rhombohedral AgScS2 (R3m, rhombohedral); r2SCAN; dNN(Sc–S): 2.59 Å; dNN(Ag–S): 2.81 Å